Calculated properties

r2SCAN+rVV10//rev-vdW-DF2 gives the surface step H₂* → 2 H* over mixed Al/Ni-terminated NiAl(110) carrying 8.5 CH₃ per nm² (slab cell with a surface area of 0.94 nm²) (remark: not checked against measurements) a reaction energy with each species adsorbed separately of -0.51 eV. rev-vdW-DF2 predicts that the reaction Ti(N(CH3)2)3(Cp)* → Ti(CH3NCH2)(N(CH3)2)2(Cp)* + H* on N/Ti-terminated TiN(100) (remark: this method puts whole depositions too far uphill) has a reaction energy with each species adsorbed separately of -0.14 eV. optB88-vdW//rev-vdW-DF2 gives the surface reaction CH₃OH* → CH₃* + OH* on θ-phase CuAl₂(101) (Al/Cu termination) (remark: not checked against measurements) a reaction energy with each species adsorbed separately of -1.44 eV. r2SCAN+rVV10//rev-vdW-DF2 gives the step ZrCl₂* + H* -> ZrCl* + HCl* over Al-terminated D0₂₃ ZrAl₃(110) (remark: this method puts whole depositions too far uphill) a reaction energy with each species adsorbed separately of 2.09 eV.